Computed values

hydroxylated monoclinic HfO2(001), with 7.6 bridging OH per nm², then modified (added HF: 0.9 per nm²), recoil ejection of HfF from the surface, individual trajectory after a 18.02 eV surface-normal kick toward the vacuum on HfF as a whole, linked to the slab by 6 Hf–O bonds, its Hf located 1.90 Å below the uppermost atom, 1.06 nm² cell at 0 K | r²SCAN molecular dynamics (remark: may be off, as the trajectory didn't conserve energy well) | increase in potential energy at t = 276.21 fs 11.40 eV